DFT results

formula	symmetry	system	method	remark	result
Cs<sub>2</sub>KNaOI<sub>2</sub>	Immm	(001) plane strained biaxially by +1.2%	r2SCAN	-	computed band-gap energy 1.95 eV
La<sub>2</sub>PtCuP<sub>2</sub>	P-6m2	-	SevenNet-l3i5 (machine-learned potential)	-	wavenumber of the lowest-lying optical phonon at the Brillouin zone centre (negative if imaginary) -29.28 cm^-1
Mg<sub>2</sub>Zn<sub>2</sub>STe<sub>3</sub>	Pmm2	-	SevenNet-0 (machine-learned potential)	-	E<sub>form</sub> -0.77 eV/atom
Sn5GeSi3C	Cm	-	r2SCAN	-	atomic volume 24.9 Å3/atom
LaRh<sub>2</sub>B<sub>2</sub>C	I4/mmm	-	r2SCAN+D3(BJ)-ATM	-	E<sub>form</sub> -0.68 eV/atom
α-Sn	-	(001) plane strained biaxially by -2.4%	TM	-	electronic DOS in a window of about ±0.2 eV centered on the Fermi energy 0.041 states/eV per atom; energy relative to the unstrained structure 10.26 meV/atom; direction-averaged in-plane stress σ<sub>ip</sub> (positive for tension) -1.824 GPa
ZrTaB<sub>4</sub>	Immm	-	r2SCAN	-	theoretical density 9.054 g/cm³; average nearest-neighbor distance 2.026 Å; lattice constant a 3.130 Å; unit-cell parameter b 5.409 Å; c lattice constant 6.834 Å; average of the 12 shortest interatomic distances from the Ta site 2.484 Å
K<sub>2</sub>NaInF<sub>6</sub>	I4/m	-	HSE06	-	computed band-gap energy 7.68 eV
MgZr<sub>3</sub>	Pmm2	-	PET-OMat-S (machine-learned potential)	-	atomic volume 22.8 Å3/atom
Al<sub>5</sub>N<sub>4</sub>P	I-4m2	-	PET-OMat-S (machine-learned potential)	-	elastic stiffness c44 114.0 GPa; Poisson's ratio from the Hill-averaged bulk and shear moduli 0.274; H<sub>V</sub> (empirical estimate) 12.60 GPa; longitudinal acoustic velocity (polycrystalline average) 9.432 km/s; S-wave velocity of the polycrystalline material 5.260 km/s; Debye temperature derived from elastic moduli 757.0 K
SnInAsSe	P3m1	-	r2SCAN+rVV10	-	computed band-gap energy 0.33 eV
NaAuS	Cmcm	-	r2SCAN	without LO-TO splitting	maximum zone-center phonon frequency (no LO-TO splitting) 355 cm^-1